crystal; symmetry; system; theory; remark; result
layered hexagonal Zn0.67Mg0.33O (flatness imposed) with an S content of 8.33% on the anion sublattice; -; zero pressure, one Zn32Mg16O44S4 SQS; r²SCAN+rVV10; -; "effective coordination number of O 4.3; mean bond length of O 2.027 Å"
Si(111) slab with every first-layer Si terminated by a single CH3; -; Xe atom (no bond to the surface) of reacted XeF2 (split into Xe (with no bond to the surface), CH3F (with CH3 from the slab, with no bond to the surface) and F (on Si)), adsorption density 0.87 nm⁻²; r²SCAN ΔSCF on r²SCAN+rVV10 geometries; "not checked against measurements; other products may be lower"; "core-level Xe 3d5/2 binding-energy shift (relative to Xe bonded to 2 F in gaseous XeF2) -4.30 eV; initial-state part of the Xe 3d5/2 shift (relative to Xe bonded to 2 F in gaseous XeF2) -3.28 eV; final-state (screening) part of the Xe 3d5/2 shift (relative to Xe bonded to 2 F in gaseous XeF2) -1.02 eV"
a-SiO2 with F at an areal density of 4.1 × 10¹⁴ cm⁻²; -; "etch step (*O)2SiF2 + CH3F(g) → (*O)SiF3 + *OCH3 (CH3F breaking the Si-O back bond; once the site has reacted with 1 HF), reacting Si: initial d(Si-F) = 1.56, 1.57 Å, d(Si-O) = 1.60, 1.60 Å, 1.60 Å bond broken, 1.45 nm² supercell"; HSE06-D3(BJ)//r²SCAN+rVV10; "not checked against measurements; one patch of a glass that a learned potential made; one site of one small amorphous model; the surface is metastable, as it has a lower form"; "adsorption energy before reaction (negative if bound) -0.27 eV; reaction energy (from the separated reactants to the product) -0.39 eV"
an extra Ni atom in amorphous sp²-bonded BN; -; Fermi level at mid-gap; r²SCAN+rVV10 on r²SCAN geometries; "not checked against measurements; the glass is a bond-switching model"; most stable charge state 0.00 e
bilayer van der Waals heterostructure of CdCl2 on ZrSe2 in the antiparallel AbC AcB configuration; -; stacking order: bottom → top, anions: uppercase, in-plane lattices: strained to match; rev-vdW-DF2; "not checked against measurements; sensitive to the choice of valence shells"; interlayer spacing between the facing atomic planes 3.038 Å
β-silicon nitride; -; Si-B pair (Si_{N}–B_{Si}), charge +1, spin 1/2, on the N site with 3 Si at a mean 1.73 Å, about C1 symmetry, nucleus: Si with 1 N at 1.94 Å, 1 B at 2.17 Å and 2 Si at 2.21 Å, part of the defect and with the most spin; hybrid DFT (HSE06); the isotropic part lacks core polarization; "principal ²⁹Si hyperfine value (smallest in size) -201 MHz; principal ²⁹Si hyperfine value (middle in size) -203 MHz; principal ²⁹Si hyperfine value (largest in size) -384 MHz"
MoP; P-6m2; dissolved Nb, rich limits set by the pure elements or spontaneous vacancies, ignoring other compounds; RPBE on r²SCAN geometries; "the same calculation in r2SCAN missed its lab check; this route is in doubt"; "equilibrium activation energy of diffusion by Mo vacancies, from its most stable site (Mo-rich) 5.96 eV; equilibrium activation energy of diffusion by Mo vacancies, from its most stable site (P-rich) 4.71 eV"
gaseous SnMe3(SMe); -; name: (methanethiolato)trimethyltin; binary-encounter-Bethe (BEB) theory on G0W0 levels//ωB97X-D3(BJ); not checked against measurements; electron energy at the peak of the ionization cross section 64 eV
Ti at the Σ5 (310)[001] symmetric tilt grain boundary in bcc W; -; substituting for W, 6.3 solute atoms per nm²; PBEsol + Landauer transport; "the same calculation in r2SCAN missed its lab check on pure metals' clean boundaries; the solute hardly binds there; the solute's site lies off the boundary plane; may not be converged"; "specific resistance added to the clean boundary's 0.47 fΩ m²; specific resistance 1.49 fΩ m²; mean electron reflection probability 58.7 %; Landauer conductance per area 0.3930 ×10¹⁵ S/m²"
In-Zn-O in the amorphous phase (In:Zn at. ratio 1:5); -; "Zn atom (bonded to 4 O; 2.54 Å from the defect) at interstitial H (charge +1; as a hydroxyl; nearest metals Zn at 2.4 Å, Zn at 2.5 Å, Zn at 2.5 Å, Zn at 2.6 Å and In at 2.7 Å)"; LAK on r²SCAN geometries; "such values missed their lab check; a learned potential made the glass"; quadrupole coupling C_Q of ⁶⁷Zn 15.0 MHz
fluorinated m-ZrO2(-111) with 18.0 F/nm²; -; ligand transfer F* + Ga(CH3)3 → CH3* + GaF(CH3)2, which hands CH3 to a top Zr atom (originally bonded to 5 F and 3 O), cell area 1.33 nm²; transition-state theory on ωB97M-V//r²SCAN+rVV10; "r2SCAN+rVV10 missed its lab check on barriers; a lower path may exist; the products lie above the transition state; the starting site has a lower form; the surface is metastable, as it has a lower form"; "log10 of the rate of crossing the barrier in s⁻¹ (from the gas at 1 Torr, per free site, 150 °C) -2.5; log10 of the rate of crossing the barrier in s⁻¹ (from the gas at 1 Torr, per free site, 250 °C) -2.2; log10 of the rate of crossing the barrier in s⁻¹ (from the gas at 1 Torr, per free site, 350 °C) -1.9; log10 of the rate constant of crossing the barrier in s⁻¹ (from the adsorbed state, 150 °C) 3.3; log10 of the rate constant of crossing the barrier in s⁻¹ (from the adsorbed state, 250 °C) 4.8; log10 of the rate constant of crossing the barrier in s⁻¹ (from the adsorbed state, 350 °C) 5.9"
amorphous InGaZnO_x (In/Ga/Zn molar ratio 2/3/1); -; "O atom (bonded to 2 In and 1 Ga; 3.45 Å from the defect) at interstitial H (charge -1; as a hydroxyl; nearest metals Ga at 2.5 Å, In at 2.7 Å, In at 2.8 Å, In at 3.0 Å and Ga at 3.0 Å)"; HSE06 on r²SCAN geometries; "such values missed their lab check; a learned potential made the glass; it may ionize in a larger cell; metals trap two of the electrons, and in HSE06 such forms are almost never as stable as charge +1"; quadrupole coupling C_Q of ¹⁷O 5.72 MHz
amorphous InGaZnO4 generated with a cooling rate of 3 K/ps; -; "O atom (bonded to 1 In, 2 Ga and 1 Zn; 3.80 Å from the defect) at an O vacancy (charge +2; the missing O was bonded to 1 In and 1 Ga; nearest metals In at 2.3 Å, Zn at 2.9 Å, Ga at 3.1 Å, In at 3.2 Å and In at 3.3 Å)"; LAK on r²SCAN geometries; "such values missed their lab check; a learned potential made the glass; includes a lasting rearrangement of the glass"; quadrupole coupling C_Q of ¹⁷O -1.79 MHz
SiMe3(NMe2) adsorbed on GaAs(100)-(2×2), ending in As dimers with one H each; -; associative (non-dissociative) adsorption at 0.78 nm⁻²; r²SCAN+rVV10; at best metastable, as a reacted form is lower in r2SCAN+rVV10; "net Bader charge on the adsorbate 0.05 e; vacuum level shift on adsorption -0.53 eV"
fluorite calcium fluoride; -; H-Y pair (H_{i}–Y_{Ca}), minimum-energy configuration at every charge state; DD-r²SCAN; not checked against measurements; "lowest principal value of the elastic dipole (positive if it expands the crystal) (charge 0) 0.8 eV; middle principal value of the elastic dipole (positive if it expands the crystal) (charge 0) 2.1 eV; highest principal value of the elastic dipole (positive if it expands the crystal) (charge 0) 2.1 eV"
dissociation of adsorbed CH3CH2I to adsorbed C2H5 and I on Ru(0001) with 2.5 preadsorbed acetylacetonate ligands per nm²; -; 1.59 nm² cell, acac: acetylacetonate; harmonic transition-state theory on r²SCAN+rVV10//rev-vdW-DF2; "the same calculation in rev-vdW-DF2 missed its lab check on clean surfaces' barriers; any barrier to entering the layer is left out"; log10 of the reaction probability per collision from the gas (300 °C, if the layer doesn't block it) 0.0
reaction Ru(C6H6)(chd)(g) + Al(CH3)3(g) → RuAl(s) + 37/18 C6H6(g) + 8/3 CH4(g); -; chd: 1,3-cyclohexadiene; ωB97M-V with measured sublimation enthalpies and rev-vdW-DF2's formation energy of the solid; this method missed its lab check; reaction enthalpy at 298 K -4.02 eV
gas-phase dissociative ionization e⁻ + Ti(OMe)4(AsH3) → Ti(OMe)3(AsH3)⁺ + OCH3 + 2 e⁻; -; -; ωB97M-V//ωB97X-D3(BJ); not checked against measurements; thermochemical threshold energy at 0 K 9.31 eV
In-Zn-O in the amorphous phase (In:Zn at. ratio 2:1); -; "H atom (neighbours In at 1.91 Å (which has 3 O), Zn at 1.99 Å (4 O), Zn at 2.07 Å (4 O); nearest O at 2.47 and 2.48 Å) at an O vacancy with one H 3.6 Å away (charge 0; as H on metal; the missing O was bonded to 3 In; the metals nearest to the vacant site are In at 2.0 Å, In at 2.0 Å, In at 2.7 Å, In at 3.4 Å and In at 3.5 Å)"; HSE06 on r²SCAN geometries; "a learned potential made the glass; it may ionize in a larger cell; this form is never the stable one in HSE06"; net s spin on the atom (in its PAW sphere) 0.012 electrons
a-SiCN:H with 21 at.% H (modeled as Si46N32C26H28); -; reaction Si-N + H2 → Si-H + H-N of one molecule with one Si-N bond, at one Si–N bond (1.94 Å) chosen for its low-lying transition state, where the attacked Si has 2 N and 2 C neighbors and the leaving N has 3 Si, at 103° and 144° to the bond; PBE0-D3(BJ) on r²SCAN+rVV10 geometries; "not checked against measurements; the glass is a bond-switching model; this glass's gap and easiest reactions may be those of defects"; energy of the molecule beside the bond before it reacts (relative to the free gas and the empty glass) 0.30 eV
orthorhombic hafnium oxide (HfO2); Pca2_1, No. 29; polar orthorhombic cell, lattice parameters b < c < a, [100] uniaxial tension, remaining stresses fully relaxed; RPBE; -; "true tensile stress (at 1% tensile strain) 2.08 GPa; true tensile stress (at 1.38% tensile strain) 2.65 GPa; true tensile stress (at 1.75% tensile strain) 3.00 GPa; true tensile stress (at 2.1% tensile strain) 3.07 GPa"
cubic zinc selenide (ZnSe); F-43m, No. 216; N_Se at the Se core of the 30° Shockley partial dislocation, b = (1/6)⟨112⟩, line along ⟨110⟩, gliding on (111), most stable core structure found, 16.0 Å of dislocation line per defect; HSE06 on r²SCAN geometries; "the same calculation in r2SCAN missed its lab check in Si; only the best place tried, as it's hardly bound or is repelled; includes the potential of a charged line, which depends on the cell"; binding energy to the dislocation (positive if they attract, Fermi level at mid-gap, charge +1 at the core and -1 in the bulk) 0.21 eV
hexagonal titanium silicon carbide (Ti3SiC2); P6_3/mmc, No. 194; La dopant on a Ti site, lowest-energy inequivalent site; PBEsol on r²SCAN geometries; not checked against measurements; solution energy (against bulk La and bulk Ti) 3.03 eV
gas-phase reaction TiEt4 + H2S → TiEt3(SH) + C2H6; -; -; PBE0-D3(BJ); "not checked against measurements; the barrier from the reactants' complex may be much higher"; activation enthalpy at 298 K (one step, from separated reactants) 12.1 kJ/mol